DFT results

At the HSE06 level, Zn-doped m-ZrO<sub>2</sub> (P21/c), 3.12 cat% Zn, with 1.56% compensating O vacancies (stress-free, one quasi-random Zr31ZnO63 cell) (remark: not checked against measurements) shows a theoretical energy gap (counting any defect levels) of 5.32 eV. According to binary-encounter-Bethe (BEB) theory on Hartree-Fock orbitals with an ωB97M-V threshold, gaseous NbOBr2 (name: dibromooxoniobium) (remark: not checked against measurements; Hartree-Fock's electronic state may differ from DFT's) has an electron-impact total ionization cross section (TICS) at 10 eV of 0.0849 Å², an electron-impact total ionization cross section (TICS) at 12 eV of 0.264 Å², an electron-impact total ionization cross section (TICS) at 15 eV of 1.97 Å², an electron-impact total ionization cross section (TICS) at 20 eV of 5.23 Å², an electron-impact total ionization cross section (TICS) at 30 eV of 9.15 Å² and an electron-impact total ionization cross section (TICS) at 50 eV of 12.1 Å². At the r2SCAN level, off-center N on Si's site in CaSi2 (R-3m) (the 6c Si site whose nearest neighbor is Si at 2.38 Å) shows a relaxation volume V<sub>rel</sub> calculated with a supercell of 192 lattice sites of -15.4 Å³, a distance from the point-defect atom to the closest silicon atom of 1.82 Å, a displacement of the N defect atom from its site center of 0.84 Å and a Bader charge on the N point-defect atom of -2.24 e. According to r2SCAN ΔSCF on r2SCAN+rVV10 geometries, an S atom (bonded to H and C, and to Hf of the surface) of intact adsorbed BuSH on OH-terminated amorphous HfO<sub>2</sub> (6.7 OH nm⁻²) (coverage 0.84 per nm²) (remark: its lab check passed, but had no case like this; one small patch, and a learned potential made the glass) has an E<sub>B</sub>(S 2p3/2) (adsorbate-free surface E<sub>vac</sub> = 0, calibrated to one experimental line) of 168.19 eV. At the RPBE level, H2S adsorbed on bare IrO2(110) (coverage 0.83 per nm², reacted: split into SH (on Ir) and H (on O), 1 S-H bond opened) (remark: the same calculation in r2SCAN+rVV10 missed its lab check; the thin slab distorts; other products may be lower) shows a ΔE<sub>ads</sub>, reactive, from the gas phase (exothermic < 0) of -2.06 eV. At the harmonic transition-state theory on rev-vdW-DF2 level, the reaction IrH* → Ir* + H* on Ir(111) (remark: this method missed its lab check on barriers) shows a base-10 logarithm of the forward reaction rate constant in s⁻¹ at 200 °C of 9.1, a base-10 logarithm of the forward reaction rate constant in s⁻¹ at 300 °C of 9.8, a base-10 logarithm of the forward reaction rate constant in s⁻¹ at 400 °C of 10.4 and a log10 of the backward rate constant in site⁻¹ s⁻¹ at 300 °C and unit coverages of 10.6. According to r2SCAN with semicore states, an O atom (bonded to 2 In, 1 Ga and 1 Zn at 1.83 to 2.27 Å) in non-crystalline In–Ga–Zn oxide with [In]:[Ga]:[Zn] = 4:1:1 (defect-free, quenched sample 1) (remark: such values missed their lab check; a learned potential made the glass; the sign means little, as η is near 1) has a C_Q (e²qQ/h) of ¹⁷O of -2.88 MHz. According to transition-state theory on optB88-vdW//r2SCAN+rVV10, the reaction O-[C4H12NSi]* + WCl5 → O-WCl4* + [C4H12NSi]Cl at a full inhibitor layer of bis(dimethylamino)dimethylsilane (bound by SiMe2(NMe2)2 + H* → SiC4H12N* + C2H7N; 1.8 per nm²), less one molecule per cell, on amorphous Al<sub>2</sub>O<sub>3</sub> surface with an OH density of 7.2 nm⁻² (1.11 nm² cell, gas at 10 Pa) (remark: not checked against measurements; an unconfirmed saddle; one patch of a glass that a learned potential made; other bonds change too; the slab has a lower form; with estimated vibrations) has a log10(net TOF / s⁻¹) at 250 °C, without competing reactions of 4.0, a log10(net TOF / s⁻¹) at 400 °C, without competing reactions of 4.0 and a log10(net TOF / s⁻¹) at 550 °C, without competing reactions of 3.9.